| formula | space group | case | method | lowest optical phonon at the zone centre (negative if imaginary) [cm⁻¹] |
|---|---|---|---|---|
| rutile tin dioxide | No. 136 | under uniaxial strain of -2% in the [001] direction | DFT-LDA | 31.97 |